Calculated properties

Compound	Symmetry	Case	Method	Remark	Result	measured
Al2Cu(001) slab	Immm, #71	film thickness 12.4 Å	DFT (PBE)	-	calculated band gap 0.00 eV	bulk Al2Cu (Al2Cu type, I4/mcm): band gap = 0 eV (a metal, no gap)
Cd6ZnHgSe8	P1, #1	-	PET-OMat-S (machine-learned potential)	-	E_f -0.58 eV atom⁻¹	-
rock-salt scandium nitride(001) slab	Fm-3m, #225	film thickness 13.5 Å	DFT (PBEsol)	-	workfunction 3.33 eV	-
Sn2GeSe6	C2/m, #12	sheet, 2L	PBE+D3(BJ)	-	average distance from each atom to its closest neighbor 2.644 Å; thickness between the outermost atoms 9.194 Å; average interlayer spacing 5.941 Å	-
HfZrC2	R-3m	Cl substituting for C, 1 in 14	PET-OMat-S (machine-learned potential)	-	substitution energy E_sub -0.13 eV	-
AgInI4	P2/m, #10	-	PBE+D3(BJ)	-	V/N 34.7 Å^3/atom	-
hcp copper(0001) slab	-	film thickness 10.3 Å	r2SCAN meta-GGA	-	surface formation energy 1.56 J/m^2	Cu (Fm-3m): mean surface energy = 1.78 J/m²
Ca6N2SbAs	Fm-3m, #225	-	DFT (PBE)	-	theoretical density 3.441 g/cc; average distance from each atom to its closest neighbor 2.612 Å; unit-cell parameter a 9.647 Å; mean Sb–neighbor distance (12 nearest neighbors) 3.411 Å; mean As–neighbor distance (12 nearest neighbors) 3.411 Å	-
Si2N2O	-	(010) film, about 8 Å thick, with As for the outermost N	HSE06@PBE	-	E_vac − E_CBM 3.67 eV	-
Ga2PAs	Pmc21	(110) surface, 3.4 Å film	RPBE	-	ionization potential 5.28 eV	-
LaYAl2O6	R32	Cd substituting for Al, 1 in 8	r²SCAN+rVV10	-	total spin magnetic moment of the cell 1 Bohr magnetons; maximum atom-resolved spin moment 0.126 Bohr magnetons	-
WMoSi4	C2/m	-	r2SCAN meta-GGA	doubtful: it includes the strain energy of another functional's geometry	E_f -0.39 eV atom⁻¹	-